[r²SCAN] Mo2Zn (space group P-3m1, trigonal): formation energy = 0.1 eV per atom
[SevenNet-l3i5 (machine-learned potential)] ordered Hf0.5Zr0.5SSe (space group P2/m, monoclinic), Bi atom occupying a Se lattice site (next to 3 Zr), substitution level 1/8 (remark: doubtful: it includes the strain energy of another functional's geometry): substitution energy = 2.5 eV